First-principles data

orthorhombic BaScAuTe₃ (Cmcm), -2.4% (001) biaxial strain by revPBE0 → calculated energy band gap 1.52 eV
rhombohedral Sn₂GeSe₆ (R3̄) by rev-vdW-DF2 (remark: doubtful: the gap is so narrow that the bands may be crossed or inverted) → calculated energy band gap 0.11 eV
monoclinic ordered Hf₀.₅Ti₀.₅SeTe (Cm) by r²SCAN+rVV10 → calculated energy band gap 0.00 eV
monoclinic Y₃Cu₂Pd₂Ga₄ (Cm), +4.5% (001) biaxial strain by DFT-PBEsol → calculated energy band gap 0.00 eV
rhombohedral In₂S₂Se (R3̄m) by rMS-RPBEl → calculated energy band gap 0.43 eV
CsNa2Bi (R3m) by DFT-HSE06 → calculated energy band gap 0.26 eV
rhombohedral V₃Al₂C₂N₃ (R3m), cell parameters taken from V₃Cr₂C₂N₃ by N12 → calculated energy band gap 0.00 eV
monoclinic CBr₃F₃Ge (C2/m) by HSE06+D3 → calculated energy band gap 4.91 eV
cubic MoReIrGe (F4̄3m), cell parameters taken from MoMnIrGe by rSCAN → calculated energy band gap 0.00 eV
trigonal In₅AlP₅Sb (P3m1), -1% uniaxial strain parallel to [11̄00] by DFT-r2SCAN → calculated energy band gap 0.00 eV
Cd3PbTe4 (P-43m) by EV93 → calculated energy band gap 0.89 eV
AsSe2 (P-3m1) by DFT-HSE06 → calculated energy band gap 0.00 eV
CaMn2Bi2 (P-3m1) by DFT-HSE06 (remark: not the ground state) → calculated energy band gap 0.00 eV
orthorhombic Cu₂CoGaSe₄ (Fmm2), collinear up-up-down state by vdW-DF2 → calculated energy band gap 0.00 eV
C4H4GaI3N2 (P-1), +1.6% biaxial strain in the (001) plane by HSE12s+SOC → calculated energy band gap 3.20 eV
cubic LiH (Fm3̄m) by GW (G₀W₀@PBE) → calculated energy band gap 4.81 eV